Relaxed structures from a DFT study of PCH3 adsorbed on Al/Cu-terminated θ-CuAl2(101)

They can include metastable forms and reference structures, such as a clean host or a free molecule. Learned potentials proposed many of the starting structures, and made any amorphous part.

A slab (Al48CCu24H3P), relaxed in rev-vdW-DF2 with the first 30 atoms held:
77
Lattice="12.0884 0 0 -3.0221 11.6434 0 0 0 22.5" pbc="T T F"
Al 3.979 2.763 6
Al 10.023 2.763 6
Al 0.957 6.644 6
Al 7.001 6.644 6
Al -2.065 10.525 6
Al 3.979 10.525 6
Cu 0 1.254 6.348
Cu 6.044 1.254 6.348
Cu 3.022 5.135 6.348
Cu 9.066 5.135 6.348
Cu 0 9.016 6.348
Cu 6.044 9.016 6.348
Al 0.957 3.626 6.696
Al 7.001 3.626 6.696
Al 3.979 7.507 6.696
Al 10.023 7.507 6.696
Al 0.957 11.388 6.696
Al 7.001 11.388 6.696
Al 2.065 1.235 7.896
Al 8.11 1.235 7.896
Al -0.957 5.116 7.896
Al 5.088 5.116 7.896
Al 2.065 8.997 7.896
Al 8.11 8.997 7.896
Cu 3.022 3.607 8.244
Cu 9.066 3.607 8.244
Cu 0 7.488 8.244
Cu 6.044 7.488 8.244
Cu 3.022 11.369 8.244
Cu 9.066 11.369 8.244
Al 5.059 2.076 8.601
Al 11.121 2.082 8.624
Al 2.056 5.975 8.585
Al 8.086 5.956 8.584
Al 5.058 9.843 8.585
Al -0.959 9.85 8.586
Al 0.982 3.596 9.745
Al 7.01 3.568 9.747
Al 10.017 7.449 9.736
Al 3.996 7.449 9.755
Al 0.967 11.335 9.804
Al 7.003 11.321 9.758
Cu -0.024 5.926 10.124
Cu 6.024 5.923 10.136
Cu 9.044 9.807 10.135
Cu 3.015 2.038 10.191
Cu 9.026 2.034 10.151
Cu 3.005 9.808 10.153
Al 0.967 0.499 10.505
Al 4.001 4.329 10.533
Al 10.009 4.389 10.488
Al 0.992 8.215 10.464
Al 6.993 8.262 10.496
Al 6.904 0.528 10.582
Al 8.077 5.909 11.64
Al -1.003 9.679 11.589
Al 5.034 9.761 11.63
Al 11.071 2.021 11.688
Al 2.005 5.848 11.658
Al 5.026 2.075 11.864
Cu 9.077 0.425 12.027
Cu -0.059 4.357 12.014
Cu 6.128 4.352 12.031
Cu 3.056 8.144 12.024
Cu 9.06 8.2 12.023
Cu 2.996 0.304 12.085
Al 7.736 2.541 12.349
Al 1.635 2.692 12.318
Al 4.686 6.375 12.338
Al -1.347 6.463 12.326
Al 7.682 10.268 12.344
Al 1.608 10.121 12.356
P 3.402 1.96 13.628
C 3.4 1.393 15.396
H 4.189 0.64 15.527
H 2.432 0.942 15.645
H 3.593 2.246 16.06

A slab (Al48CCu24H3P), relaxed in rev-vdW-DF2 with the first 30 atoms held:
77
Lattice="12.0884 0 0 -3.0221 11.6434 0 0 0 22.5" pbc="T T F"
Al 3.979 2.763 6
Al 10.023 2.763 6
Al 0.957 6.644 6
Al 7.001 6.644 6
Al -2.065 10.525 6
Al 3.979 10.525 6
Cu 0 1.254 6.348
Cu 6.044 1.254 6.348
Cu 3.022 5.135 6.348
Cu 9.066 5.135 6.348
Cu 0 9.016 6.348
Cu 6.044 9.016 6.348
Al 0.957 3.626 6.696
Al 7.001 3.626 6.696
Al 3.979 7.507 6.696
Al 10.023 7.507 6.696
Al 0.957 11.388 6.696
Al 7.001 11.388 6.696
Al 2.065 1.235 7.896
Al 8.11 1.235 7.896
Al -0.957 5.116 7.896
Al 5.088 5.116 7.896
Al 2.065 8.997 7.896
Al 8.11 8.997 7.896
Cu 3.022 3.607 8.244
Cu 9.066 3.607 8.244
Cu 0 7.488 8.244
Cu 6.044 7.488 8.244
Cu 3.022 11.369 8.244
Cu 9.066 11.369 8.244
Al 5.064 2.075 8.584
Al 11.122 2.094 8.586
Al 2.035 5.962 8.585
Al 8.107 5.969 8.586
Al -0.985 9.838 8.602
Al 5.077 9.844 8.624
Al 6.995 3.568 9.736
Al 0.966 11.33 9.746
Al 7.026 11.358 9.745
Al 0.974 3.568 9.755
Al 3.982 7.44 9.758
Al 10.033 7.454 9.804
Cu 3.002 2.042 10.136
Cu 9.042 2.045 10.124
Cu 6.022 5.926 10.135
Cu -0.017 5.927 10.153
Cu 2.982 9.796 10.151
Cu 9.059 9.801 10.191
Al 0.979 0.448 10.533
Al 6.987 0.508 10.488
Al 10.059 4.334 10.464
Al 3.971 4.381 10.496
Al 7.011 8.261 10.505
Al 0.86 8.291 10.582
Al 5.056 2.028 11.64
Al 8.063 5.797 11.588
Al 2.012 5.88 11.63
Al 11.071 1.967 11.659
Al 5.026 9.783 11.688
Al -1.018 9.838 11.864
Cu 3.107 0.472 12.031
Cu 9.008 0.476 12.014
Cu 0.034 4.263 12.024
Cu 6.038 4.319 12.024
Cu 3.033 8.188 12.027
Cu 9.04 8.066 12.085
Al 1.664 2.494 12.338
Al 7.719 2.582 12.326
Al 4.661 6.387 12.344
Al 1.692 10.304 12.349
Al 7.679 10.454 12.319
Al -1.415 6.239 12.357
P 9.445 9.721 13.628
C 9.449 9.157 15.396
H -1.818 8.44 15.535
H 8.499 8.662 15.636
H -2.491 10.017 16.062

A slab (Al48CCu24H3P), relaxed in rev-vdW-DF2 with the first 30 atoms held:
77
Lattice="12.0884 0 0 -3.0221 11.6434 0 0 0 22.5" pbc="T T F"
Al 3.979 2.763 6
Al 10.023 2.763 6
Al 0.957 6.644 6
Al 7.001 6.644 6
Al -2.065 10.525 6
Al 3.979 10.525 6
Cu 0 1.254 6.348
Cu 6.044 1.254 6.348
Cu 3.022 5.135 6.348
Cu 9.066 5.135 6.348
Cu 0 9.016 6.348
Cu 6.044 9.016 6.348
Al 0.957 3.626 6.696
Al 7.001 3.626 6.696
Al 3.979 7.507 6.696
Al 10.023 7.507 6.696
Al 0.957 11.388 6.696
Al 7.001 11.388 6.696
Al 2.065 1.235 7.896
Al 8.11 1.235 7.896
Al -0.957 5.116 7.896
Al 5.088 5.116 7.896
Al 2.065 8.997 7.896
Al 8.11 8.997 7.896
Cu 3.022 3.607 8.244
Cu 9.066 3.607 8.244
Cu 0 7.488 8.244
Cu 6.044 7.488 8.244
Cu 3.022 11.369 8.244
Cu 9.066 11.369 8.244
Al 5.076 2.093 8.588
Al 11.092 2.08 8.602
Al 2.05 5.967 8.585
Al 8.1 5.979 8.582
Al -0.96 9.832 8.596
Al 5.08 9.839 8.587
Al 7.014 3.605 9.743
Al 3.986 7.444 9.745
Al 0.965 3.564 9.754
Al 10.048 7.438 9.763
Al 0.973 11.314 9.77
Al 7.014 11.318 9.77
Cu 2.996 2.039 10.13
Cu 0.005 5.929 10.143
Cu 9.082 9.793 10.123
Cu 9.028 2.045 10.211
Cu 6.043 5.936 10.174
Cu 3.055 9.824 10.169
Al 6.996 0.547 10.357
Al 1.008 0.466 10.523
Al 3.995 4.398 10.493
Al 10.047 4.37 10.521
Al 0.984 8.301 10.542
Al 7.014 8.277 10.547
Al 4.985 2.031 11.639
Al 11.139 2.004 11.621
Al 2.037 5.898 11.646
Al 8.099 5.874 11.647
Al -0.934 9.772 11.694
Al 5.034 9.752 11.804
Cu 3.111 0.4 12.047
Cu 0.062 4.303 12.031
Cu 6.086 4.297 12.048
Cu 3.039 8.211 12.027
Cu 9.137 8.183 12.031
Cu 9.211 0.409 12.073
Al -1.32 6.392 12.341
Al 4.696 6.424 12.348
Al 7.904 10.332 12.336
Al 7.594 2.39 12.402
Al 1.702 2.495 12.362
Al 2.187 10.736 12.414
P 7.316 0.069 13.379
C 4.682 11.444 15.181
H 8.677 0.246 15.426
H 4.708 10.367 15.399
H 6.922 0.273 15.791

A slab (Al48CCu24H3P), relaxed in rev-vdW-DF2 with the first 30 atoms held:
77
Lattice="12.0884 0 0 -3.0221 11.6434 0 0 0 22.5" pbc="T T F"
Al 3.979 2.763 6
Al 10.023 2.763 6
Al 0.957 6.644 6
Al 7.001 6.644 6
Al -2.065 10.525 6
Al 3.979 10.525 6
Cu 0 1.254 6.348
Cu 6.044 1.254 6.348
Cu 3.022 5.135 6.348
Cu 9.066 5.135 6.348
Cu 0 9.016 6.348
Cu 6.044 9.016 6.348
Al 0.957 3.626 6.696
Al 7.001 3.626 6.696
Al 3.979 7.507 6.696
Al 10.023 7.507 6.696
Al 0.957 11.388 6.696
Al 7.001 11.388 6.696
Al 2.065 1.235 7.896
Al 8.11 1.235 7.896
Al -0.957 5.116 7.896
Al 5.088 5.116 7.896
Al 2.065 8.997 7.896
Al 8.11 8.997 7.896
Cu 3.022 3.607 8.244
Cu 9.066 3.607 8.244
Cu 0 7.488 8.244
Cu 6.044 7.488 8.244
Cu 3.022 11.369 8.244
Cu 9.066 11.369 8.244
Al 5.078 2.09 8.59
Al 11.093 2.076 8.594
Al 2.039 5.965 8.575
Al 8.097 5.965 8.59
Al 5.06 9.831 8.574
Al -0.978 9.85 8.583
Al 0.958 3.553 9.748
Al 3.987 7.439 9.742
Al 10.039 7.453 9.736
Al 7.01 11.311 9.726
Al 7.023 3.581 9.785
Al 0.968 11.332 9.765
Cu 2.996 2.036 10.142
Cu -0.011 5.91 10.135
Cu 2.997 9.79 10.148
Cu 9.047 9.785 10.142
Cu 9.037 2.047 10.175
Cu 6.051 5.916 10.156
Al 7.034 0.429 10.482
Al 0.954 0.481 10.503
Al 4.001 4.359 10.518
Al 9.961 4.416 10.525
Al 0.952 8.247 10.501
Al 7.019 8.213 10.525
Al 5.007 1.954 11.639
Al 11.069 1.98 11.648
Al 2.019 5.87 11.63
Al 5.044 9.7 11.635
Al -1.01 9.747 11.655
Al 8.035 5.926 11.83
Cu 9.107 0.337 11.988
Cu 3.018 0.408 12.033
Cu 0.004 4.294 12.012
Cu 3.012 8.182 12.034
Cu 9.106 8.18 12.037
Cu 6.014 4.285 12.058
Al 7.673 2.312 12.332
Al 1.636 2.493 12.341
Al -1.316 6.421 12.331
Al 4.677 6.427 12.307
Al 7.725 10.244 12.341
Al 1.637 10.26 12.353
P 7.835 4.282 13.604
C 6.939 4.388 15.24
H 6.087 3.698 15.274
H 6.572 5.413 15.379
H 7.643 4.141 16.047

A slab (Al48CCu24H3P), relaxed in rev-vdW-DF2 with the first 30 atoms held:
77
Lattice="12.0884 0 0 -3.0221 11.6434 0 0 0 22.5" pbc="T T F"
Al 3.979 2.763 6
Al 10.023 2.763 6
Al 0.957 6.644 6
Al 7.001 6.644 6
Al -2.065 10.525 6
Al 3.979 10.525 6
Cu 0 1.254 6.348
Cu 6.044 1.254 6.348
Cu 3.022 5.135 6.348
Cu 9.066 5.135 6.348
Cu 0 9.016 6.348
Cu 6.044 9.016 6.348
Al 0.957 3.626 6.696
Al 7.001 3.626 6.696
Al 3.979 7.507 6.696
Al 10.023 7.507 6.696
Al 0.957 11.388 6.696
Al 7.001 11.388 6.696
Al 2.065 1.235 7.896
Al 8.11 1.235 7.896
Al -0.957 5.116 7.896
Al 5.088 5.116 7.896
Al 2.065 8.997 7.896
Al 8.11 8.997 7.896
Cu 3.022 3.607 8.244
Cu 9.066 3.607 8.244
Cu 0 7.488 8.244
Cu 6.044 7.488 8.244
Cu 3.022 11.369 8.244
Cu 9.066 11.369 8.244
Al 5.048 2.08 8.602
Al 11.12 2.094 8.588
Al 2.056 5.979 8.582
Al 8.094 5.967 8.585
Al -0.964 9.839 8.587
Al 5.084 9.832 8.596
Al 0.97 3.605 9.743
Al 10.03 7.444 9.745
Al 7.009 3.565 9.754
Al 4.003 7.438 9.762
Al 0.969 11.318 9.77
Al 7.017 11.314 9.769
Cu 9.04 2.039 10.13
Cu 6.05 5.929 10.143
Cu 3.037 9.793 10.123
Cu 2.984 2.045 10.211
Cu -0.001 5.936 10.175
Cu 9.1 9.824 10.169
Al 0.952 0.547 10.357
Al 7.052 0.466 10.523
Al 4.003 4.37 10.521
Al 10.04 4.398 10.493
Al 0.969 8.278 10.547
Al 7.028 8.301 10.542
Al 5.095 2.004 11.62
Al 11.03 2.032 11.639
Al 2.055 5.874 11.647
Al 8.081 5.898 11.646
Al 5.11 9.772 11.694
Al -1.01 9.751 11.807
Cu 9.155 0.4 12.047
Cu 0.042 4.297 12.049
Cu 6.106 4.303 12.031
Cu 3.093 8.183 12.031
Cu 9.082 8.211 12.027
Cu 3.167 0.409 12.072
Al -1.349 6.424 12.348
Al 4.724 6.392 12.341
Al 1.86 10.332 12.336
Al 1.55 2.389 12.402
Al 7.746 2.495 12.362
Al 8.23 10.736 12.413
P 1.272 0.066 13.379
C -1.363 11.445 15.181
H 2.662 0.183 15.412
H -1.409 10.372 15.417
H 0.916 0.336 15.791
